Calculated properties

Q: What does PBEsol on HSE06 geometries give for the complex formed by Al-site Ge and Al-site Li in wurtzite aluminum nitride (charge +1, spin 1, about C1 symmetry, nucleus: Al with 4 N at 1.87 to 1.90 Å, 4.62 Å from the atom with the most spin) (remark: the ground state is unsure)?
A: The ²⁷Al CQ is 4.61 MHz and the spin density integrated over the atom's Voronoi cell is -0.001 electrons.

Q: What does PBEsol on HSE06 geometries give for the complex formed by O-site C and Al-site Mg in alpha-aluminum oxide in R-3c (charge -1, spin 1, about C1 symmetry, nucleus: Al with 5 O at 1.85 to 2.00 Å and 1 C at 1.93 Å, 1.93 Å from the atom with the most spin)?
A: The ²⁷Al CQ is -10.1 MHz and the spin density integrated over the atom's Voronoi cell is 0.051 electrons.